DFT results

the reaction CH3OH* → CH3O* + H* on Mo(321) precovered with 7.2 Cl per nm², 1.11 nm² cell; harmonic transition-state theory on r²SCAN+rVV10//rev-vdW-DF2 (remark: the same calculation in rev-vdW-DF2 missed its lab check on clean surfaces' barriers; any barrier to entering the layer is left out); log10 of the reactive uptake coefficient at 300 °C, excluding site blocking by the layer: 0.0
Ti2AlC (P63/mmc), F trapped at a vacancy of Al, F next to 3 Ti; DFT (r2SCAN) (remark: rough, from a coarse k-mesh); relaxation volume: -0.7 Å³
AlAs, defect pair of substitutional silicon on the aluminum site and an aluminum monovacancy (Si_Al–V_Al), in its lowest form at each charge; DFT (r2SCAN) (remark: not checked against measurements); lowest principal elastic dipole moment at charge -1 and E_F = E_v (positive sign: defect expands the lattice): -11.0 eV; second-largest principal value of the elastic dipole tensor P_ij at q = -1 with the Fermi level at the valence band edge (positive sign for expansion): -5.1 eV; maximum principal elastic dipole, charge -1, E_F − E_VBM = 0 (positive for expansion): -4.0 eV
4H-SiC (P63mc, hexagonal), defect pair of substitutional chlorine on the carbon site and substitutional phosphorus on the silicon site (Cl_C–P_Si), 4H polytype, charge +2, Cs symmetry, local vibrational mode: the 3rd highest of 3, mostly of atoms other than the defect's P, in a phonon gap; DFT (r2SCAN); fraction of the mode's kinetic energy on a C atom 1.81 Å from the defect's P atom (larger fraction of 2 such atoms): 0.32; lesser of the fractional contributions to the mode kinetic energy from the 2 C neighbours 1.81 Å away from the P of the defect: 0.26; fraction of the mode's kinetic energy on a Si atom 2.43 Å from the defect's P atom (larger fraction of 2 such atoms): 0.11; lesser of the fractional contributions to the mode kinetic energy from the 2 Si neighbours 2.43 Å away from the P of the defect: 0.09
regular Si-O bond near the SiO2/Si(001) interface, 0.7 Å into the amorphous SiO2 from interface 1, total charge 0, reaction: among the atoms of Si-O + HF, a step that breaks F-H and forms Si-F and O-H; HISS (remark: one path at one site in one model; a more direct path may be much lower; the reactants have a lower arrangement; not checked against measurements); activation energy of the forward reaction: 1.00 eV
a-ZrO2/a-Al2O3 stack, O atom (bonded to 3 Zr at 1.99 to 2.12 Å; 2.6 Å from the defect's centre; 1.5 Å into the amorphous ZrO2 from the interface) at an O vacancy (charge +2; 1.9 Å into the amorphous ZrO2 from the interface) in a stack; PBEsol ΔSCF on HSE06 geometries (remark: atoms' shifts narrowly missed their lab check; one small model of the interface; includes a wider rearrangement of the stack; atoms move off their sites; the defect has rebonded away from its first site); O 1s CLS vs. mean BE inside defect-free a-ZrO2: 0.59 eV; initial-state contribution to the O 1s core-level shift relative to the mean line position inside defect-free amorphous ZrO2: 0.36 eV; final-state term in ΔE_B(O 1s), taking the interior mean of the defect-free amorphous ZrO2 as zero: 0.23 eV
amorphous In-Ga-Zn oxide (In:Ga:Zn = 1:3:2), Ga atom (neighbours O at 1.80, 1.83 and 1.90 Å; H at 1.67 Å; nearest metal Ga at 3.15 Å; 1.67 Å from the defect) at an O vacancy holding one H (charge 0; as H on metal; the missing O was bonded to 2 Ga and 1 Zn; nearest metals Ga at 2.0 Å, Zn at 2.0 Å, Ga at 2.1 Å, Ga at 3.4 Å and Zn at 3.9 Å); LAK on r²SCAN geometries (remark: a learned potential made the glass; this form is never the stable one in HSE06); integrated s spin density within the atom's PAW sphere: 0.008 electrons; spin-up minus spin-down p occupancy of the atom's PAW sphere: 0.011 electrons; atomic d spin population ρ_d within the PAW radius: 0.003 electrons
2H-MoS2 (P63/mmc), C on S's site next to W on Mo's site, 2H polytype, at the measured lattice, charge -1, Cs symmetry, local vibrational mode: the highest of 3, mainly a stretch of W-C; DFT (r2SCAN); mode kinetic energy fraction on the defect C: 0.95; kinetic energy fraction of the mode localized on a W neighbor at 2.04 Å from the defect C: 0.02; vibration angle of the defect's C atom with respect to the c-axis: 65 deg
surface reaction AlClI2* → AlI2* + Cl* over η2-CuAl(001) (Al/Cu termination, b < c < a setting); harmonic transition-state theory on rev-vdW-DF2 (remark: this method missed its lab check on barriers); log10 of the forward rate constant in s⁻¹ at 200 °C: 9.7; log10 of the forward rate constant in s⁻¹ at 300 °C: 10.2; log10 of the forward rate constant in s⁻¹ at 400 °C: 10.6; lg(k_rev/s⁻¹) at 300 °C, site-normalised, unit coverages: 10.4; log10 of the reactive sticking coefficient at 300 °C: 0.0
CHCH2NH2 on Co/Si-terminated CoSi2(110); optB88-vdW//rev-vdW-DF2 (remark: the same calculation in rev-vdW-DF2 missed its lab check); reaction energy to form it from the gases CH4, NH3 and H2: 0.98 eV
Ge(100) 2×1 with both atoms of every dimer bearing one Cl, and F in place of 0.8 Cl per nm², removal of one surface atom as GeF(g), 1.28 nm² cell; r²SCAN+rVV10 (remark: not checked against measurements; an upper bound); ΔE_removal at the most favorable site found, with any ligands drawn from the surface: 4.63 eV
a-InZnO (In:Zn = 2:1), O atom (bonded to 3 In and 1 Zn at 2.07 to 2.15 Å), defect-free, quenched sample 4; r²SCAN with semicore states (remark: such values missed their lab check; a learned potential made the glass; the sign means little, as η is near 1); ¹⁷O C_Q: -0.53 MHz
hydroxyl-terminated monoclinic HfO2(-111) with 2.3 terminal and 2.3 bridged OH per nm², band of the bend of OH bonded to two Hf (the highest in wavenumber of 3 such; one mode per cell) at the reacting site after the step O-H* + HfCl4 → O-HfCl3* + HCl, 1.3 nm² cell; rev-vdW-DF2 (remark: not checked against measurements; the product may have lower forms); IR band intensity per simulation cell (electric field along the surface normal): 0.7 km/mol
GaN, defect pair of substitutional aluminum on the gallium site and a nitrogen self-interstitial (Al_Ga–N_i), charge 0, C1 symmetry, local vibrational mode: the 6th highest of 6, in a phonon gap; DFT (r2SCAN) (remark: its lab check passed, but had no case like this); harmonic wavenumber shift Δν for ¹⁵N-for-¹⁴N substitution at the defect's nitrogen atom: -2.4 cm^-1; change in harmonic vibrational wavenumber when one ¹⁴N lying 1.37 Å from the defect's nitrogen is replaced by ¹⁵N: -1.6 cm^-1
α-Al2O3 (R-3c), Ta on Al's site, charge +1, spin 1/2, about C1 symmetry, nucleus: Ta with 6 O at 1.91 to 2.09 Å, part of the defect and with the most spin; PBEsol on HSE06 geometries (remark: transition-metal guests' couplings missed their lab check; much of the isotropic part may be the PAW potential's error; the PAW potential made test molecules' isotropic parts too large; the orbital term is left out, and may be large; the isotropic part lacks core polarization); ¹⁸¹Ta isotropic hyperfine constant a: -325 MHz
amorphous In-Ga-Zn oxide (In:Ga:Zn = 3:2:1), In atom (bonded to 5 O; to 6 O without the defect; 2.61 Å from the defect) at an O vacancy holding one H (charge -1; as H on metal; the missing O was bonded to 2 In, 1 Ga and 1 Zn; nearest metals Zn at 1.8 Å, Ga at 2.0 Å, In at 2.2 Å, In at 2.6 Å and In at 3.3 Å); DFT (r2SCAN) (remark: not checked against measurements; a learned potential made the glass; it may ionize in a larger cell; metals trap two of the electrons, and in HSE06 such forms are almost never as stable as charge +1; includes a lasting rearrangement of the glass; without the cell's charged background, about 0.2 eV higher per unit of positive charge; with the core hole its sign may differ); In 1s BE shift (initial state only) vs. mean In BE of the defect-free film: 0.45 eV; initial-state In 1s core-level binding energy shift relative to the same atom in the defect-free structure: 0.14 eV
post-reaction complex of the abstraction Zn(CH3)2 + O → Zn(CH2)(CH3) + OH in the gas phase, triplet; r²SCAN-D4//ωB97X-D3(BJ) (remark: not checked against measurements; a structure keeps a stray imaginary mode); enthalpy relative to the separated reactants at 298 K: -179.3 kJ/mol
AlH(CH3)2 adsorbed on an Al/Ni-terminated NiAl(110) slab already carrying 1.2 iPr-dad per nm², 1.64 nm² cell, iPr-dad: 1,4-diisopropyl-1,4-diazabutadiene; rev-vdW-DF2; smallest bond length between Al of the adsorbate and Ni of the surface: 2.53 angstrom; shortest adsorbate-surface Al-Al bond length: 2.92 angstrom; smallest bond length between H of the adsorbate and Ni of the surface: 1.55 angstrom; Al–C bond length in the adsorbate: 2.00 angstrom; Al–H bond length in the adsorbate: 1.90 angstrom
a-GaZnO (Ga:Zn = 1:1), Ga atom (bonded to 3 O and 1 H; to 4 O without the defect; 1.71 Å from the defect) at an O vacancy holding two H (charge +2; as one H on metal and a hydroxyl; the missing O was bonded to 2 Ga and 1 Zn; nearest metals Ga at 1.7 Å, Ga at 1.9 Å, Zn at 2.3 Å, Zn at 2.7 Å and Ga at 3.4 Å); HSE06 on r²SCAN geometries (remark: such values missed their lab check; a learned potential made the glass); ⁷¹Ga quadrupole coupling C_Q (eQV_zz/h): 34.4 MHz
parallel bilayer of H-WTe2 on SnS2 in AbC AbA stacking, sites lettered from the bottom, anions in capitals, strained to a common lattice; rev-vdW-DF2 (remark: not checked against measurements; rough, as the gap is nearly or fully closed; sensitive to the choice of valence shells); van der Waals gap (distance between facing atomic planes): 3.158 angstrom
α-quartz SiO2, defect pair of substitutional carbon on the silicon site and substitutional zirconium on the silicon site (C_Si–Zr_Si), charge +1, spin 1/2, about C1 symmetry, nucleus: C with 3 O at 1.25 to 1.30 Å, part of the defect, 2.61 Å from the atom with the most spin; r²SCAN on HSE06 geometries; Voronoi spin population of the atom: 0.001 electrons
N vacancy near the SiO2/polar-Al0.25Ga0.75N interfaces, 1.3 Å into the Al0.25Ga0.75N from interface 1, the metal face, (0001), of Al0.25Ga0.75N against SiO2, at a site bonded to 1 Al + 3 Ga; HISS (remark: one site in one model; shallow levels aren't counted; the defect moves or rebonds away from this site); q(E_F = E_VBM), Al0.25Ga0.75N: 3 e
reaction Si2H6* → 2 SiH3* on Ir(111) precovered with 2.5 Me-amd per nm², 1.61 nm² cell, Me-amd: N,N'-dimethylacetamidinate; rev-vdW-DF2 (remark: not checked against measurements; it may split as it lands; a bond is so stretched that an adsorbate may be little more than its pieces); reaction energy E_rxn, non-interacting separate adsorbates: -3.65 eV
LaCl3 (10-10), reaction La* + 3 Cl* + 3 H(Me2amd)(g) → La vacancy + La(Me2amd)3(g) + 3 HCl(g) (Me2amd = N,N'-dimethylacetamidinate) at a top La atom (originally bonded to 8 Cl), 1.96 nm² cell; r²SCAN+rVV10 (remark: this method missed its lab check on which materials etch); overall reaction energy per removed atom: 6.57 eV
β-Si3N4(0001) with 6.0 NH2 and 6.0 NH per nm², band of the N-H stretch of hydrogen-bonded NH2 bonded to Hf and Si (the lower in wavenumber of 2 such; one mode per cell) at the reacting site after the step N-HfCl3* + NH3 → N-HfCl2(NH2)* + HCl (earlier: HfCl4 binds at N-H and loses Cl as HCl), 1.5 nm² cell; DFT-PBEsol (remark: not checked against measurements; the product may have lower forms); IR band intensity per simulation cell (electric field along the surface normal): 25 km/mol
the reaction HCOOH* → COOH* + H* on Ru(0001) precovered with 1.9 (MeCp) per nm², 1.59 nm² cell; RPBE//rev-vdW-DF2 (remark: any barrier to entering the layer is left out); E_TS − E(gas-phase reactant): 0.50 eV
product complex (PC) of the gas-phase silylation reaction V(N(CH3)2)4 + SiH4 → V(N(CH3)2)3(SiH3) + HN(CH3)2, doublet; PBE0-D3(BJ)//ωB97X-D3(BJ) (remark: not checked against measurements); enthalpy relative to the separated reactants at 298 K: 48.9 kJ/mol
loss of a C atom from CCCC* to the Al/Ru-terminated RuAl(110) surface, leaving CCC* + C*; rev-vdW-DF2 (remark: this method missed its lab check); intrinsic activation energy of the surface step, from the adsorbed reactant: 1.28 eV
m-ZrO2, defect pair of substitutional fluorine on the oxygen site and substitutional fluorine on the oxygen site (F_O–F_O), charge +1, spin 1/2, on the O site with 3 Zr at a mean 2.09 Å and the O site with 3 Zr at a mean 2.09 Å, about C1 symmetry, nucleus: Zr with 7 O at 2.07 to 2.27 Å, 3.28 Å from the atom with the most spin; DD-PBE0 on HSE06 geometries (remark: hardly checked against measurements for such a metal; the orbital term is left out, and may be large; the isotropic part lacks core polarization); ⁹¹Zr dipolar hyperfine term T (A∥ = a_iso + 2T): -4.51 MHz
exchange reaction NbI5(g) + Al(CH3)2Cl(g) → NbClI4(g) + Al(CH3)2I(g); collision-limit rate theory on PW6B95-D3(BJ)//ωB97X-D3(BJ) (remark: not checked against measurements; no saddle was found, and the real rate may be far lower; one step's saddle wasn't found in DFT); log10 of an upper limit on the rate constant (cm³ molecule⁻¹ s⁻¹) at 100 °C in the high-pressure limit: -10.6; log10 of an upper limit on the rate constant (cm³ molecule⁻¹ s⁻¹) at 200 °C in the high-pressure limit: -10.3; log10 of an upper limit on the rate constant (cm³ molecule⁻¹ s⁻¹) at 300 °C in the high-pressure limit: -10.1; log10 of an upper limit on the rate constant (cm³ molecule⁻¹ s⁻¹) at 400 °C in the high-pressure limit: -10.0
a-InGaO (In:Ga = 1:5), Ga atom (bonded to 4 O; to 5 O without the defect; 2.77 Å from the defect) at interstitial H (charge -1; as H on metal; nearest metals In at 1.8 Å, In at 2.0 Å, Ga at 2.8 Å, Ga at 2.8 Å and In at 3.2 Å); LAK on r²SCAN geometries (remark: such values missed their lab check; a learned potential made the glass; usually not the lowest form at this charge; includes a lasting rearrangement of the glass); ⁷¹Ga quadrupole coupling C_Q (eQV_zz/h): -20.8 MHz
intermediate complex in the ligand exchange Ir(CH3)F5 + Al(CH3)3 → Ir(CH3)2F4 + Al(CH3)2F in the gas phase, quartet, whose only reacting bonds are the old Ir-F and the new Al-F; r²SCAN-D4//ωB97X-D3(BJ) (remark: not checked against measurements; strong spin-orbit coupling is left out); enthalpy relative to the separated reactants at 298 K: -256.5 kJ/mol